With r2SCAN+rVV10 with HSE06 band edges, we obtain for an Ia-3 AgSbF6(100)/Fm-3m SrS(100) junction a valence offset (film less substrate) of -2.43 eV and a conduction offset (film less substrate) of -2.51 eV.